Within rev-vdW-DF2, a sheet of GeSSe is found to have an in-plane ⟨Y2D⟩ of 60.99 N/m.

ordered Ge0.25Si0.75 (P2/m) (+0.8% (001) biaxial strain) was studied in Tersoff (force field), where its E_strain equals 1.539 meV atom⁻¹ and its half-trace of the in-plane stress tensor (compression negative) equals 1.476 GPa.

Within PBEsol, SiO2 (silica) (Cc) (uniaxial strain ∥ [100]: -4.5%) (remark: doubtful) is found to have a hole conductivity effective mass (directional harmonic mean) of 2.086 m_e.

GeBi4Te7 (P-3m1) was studied in rev-vdW-DF2, where its mean atomic volume equals 33.3 Å3/atom.